Computed values

When Cu2SnS3 (Imm2) is calculated with r2SCAN, the mean Cu Bader volume is 13.9 Å3, the mean Sn Bader volume is 19.1 Å3 and the mean S Bader volume is 24.4 Å3. We ran r2SCAN on ZrOF2 (No. 52) and found that its mean Zr Bader volume is 10.7 Å3, its mean O Bader volume is 19.8 Å3 and its mean F Bader volume is 16.5 Å3. We ran r2SCAN on La2Ni2Al (No. 71) and found that its mean La Bader volume is 23.0 Å3, its mean Ni Bader volume is 20.3 Å3 and its mean Al Bader volume is 17.6 Å3. We ran r2SCAN on Y11In6Si4 (I4/mmm) and found that its mean Y Bader volume is 17.7 Å3, its mean In Bader volume is 33.7 Å3 and its mean Si Bader volume is 34.7 Å3. When Y2Co2AlSn3 (Cm) is calculated with r2SCAN, the mean Y Bader volume is 16.1 Å3, the mean Co Bader volume is 18.8 Å3, the mean Al Bader volume is 12.8 Å3 and the mean Sn Bader volume is 24.7 Å3. When Cu2Al2TeS3 (No. 5) is calculated with r2SCAN, the mean Cu Bader volume is 14.6 Å3, the mean Al Bader volume is 5.9 Å3, the mean Te Bader volume is 38.0 Å3 and the mean S Bader volume is 28.0 Å3. When VW4Cr (P4/mmm) is calculated with r2SCAN, the mean V Bader volume is 10.0 Å3, the mean W Bader volume is 16.8 Å3 and the mean Cr Bader volume is 11.0 Å3. We ran r2SCAN+U on Ag3CrF8 (No. 21) and found that its mean Ag Bader volume is 18.4 Å3, its mean Cr Bader volume is 7.2 Å3 and its mean F Bader volume is 15.0 Å3. We ran r2SCAN+rVV10 on Fr3KCl4 (No. 65) and found that its mean Fr Bader volume is 44.3 Å3, its mean K Bader volume is 23.8 Å3 and its mean Cl Bader volume is 39.9 Å3. We ran r2SCAN on Dy2ReC2 (No. 62) and found that its mean Dy Bader volume is 15.9 Å3, its mean Re Bader volume is 22.0 Å3 and its mean C Bader volume is 14.2 Å3. We ran r2SCAN+rVV10 on C20H24N2O6 (No. 2) and found that its mean C Bader volume is 9.1 Å3, its mean H Bader volume is 5.5 Å3, its mean O Bader volume is 17.3 Å3 and its mean N Bader volume is 11.0 Å3. We ran r2SCAN on Pd12AgBi3 (P4/mmm) and found that its mean Pd Bader volume is 16.5 Å3, its mean Ag Bader volume is 15.5 Å3 and its mean Bi Bader volume is 18.5 Å3. When La2NI3 (No. 12) is calculated with r2SCAN+rVV10, the mean La Bader volume is 22.3 Å3, the mean N Bader volume is 19.4 Å3 and the mean I Bader volume is 46.0 Å3. We ran r2SCAN on CsLiMnS2 (No. 119) and found that its mean Cs Bader volume is 36.0 Å3, its mean Li Bader volume is 3.3 Å3, its mean Mn Bader volume is 14.0 Å3 and its mean S Bader volume is 33.4 Å3. When Sc4CSb2N (P-3m1) is calculated with r2SCAN, the mean Sc Bader volume is 10.7 Å3, the mean C Bader volume is 18.1 Å3, the mean Sb Bader volume is 31.3 Å3 and the mean N Bader volume is 16.0 Å3. When Y2Pd3Ag2 (No. 12) is calculated with r2SCAN, the mean Y Bader volume is 14.4 Å3, the mean Pd Bader volume is 20.0 Å3 and the mean Ag Bader volume is 21.9 Å3. When Ba4BiSe2 (No. 141) is calculated with r2SCAN+rVV10, the mean Ba Bader volume is 33.2 Å3, the mean Bi Bader volume is 68.6 Å3 and the mean Se Bader volume is 45.3 Å3. When CsNi(CN)2Cl (No. 139) is calculated with r2SCAN, the mean Cs Bader volume is 38.4 Å3, the mean Ni Bader volume is 9.9 Å3, the mean C Bader volume is 11.0 Å3, the mean N Bader volume is 18.8 Å3 and the mean Cl Bader volume is 31.2 Å3. We ran r2SCAN on Sc3AuGa2 (No. 123) and found that its mean Sc Bader volume is 11.8 Å3, its mean Au Bader volume is 28.1 Å3 and its mean Ga Bader volume is 25.2 Å3. When C14H8Cl2N4 (P21/c) is calculated with r2SCAN+rVV10, the mean C Bader volume is 10.0 Å3, the mean H Bader volume is 6.3 Å3, the mean N Bader volume is 14.1 Å3 and the mean Cl Bader volume is 28.0 Å3. When Mn4Ni15Sb (P4/mmm) is calculated with r2SCAN, the mean Mn Bader volume is 10.1 Å3, the mean Ni Bader volume is 11.5 Å3 and the mean Sb Bader volume is 15.8 Å3. When UCoGe (No. 194) is calculated with r2SCAN, the mean U Bader volume is 20.1 Å3, the mean Co Bader volume is 14.9 Å3 and the mean Ge Bader volume is 19.0 Å3. When La3Cu2Si4 (No. 12) is calculated with r2SCAN, the mean La Bader volume is 22.5 Å3, the mean Cu Bader volume is 17.7 Å3 and the mean Si Bader volume is 22.6 Å3. When MoFe4Rh (No. 216) is calculated with r2SCAN, the mean Mo Bader volume is 14.8 Å3, the mean Fe Bader volume is 11.0 Å3 and the mean Rh Bader volume is 16.8 Å3.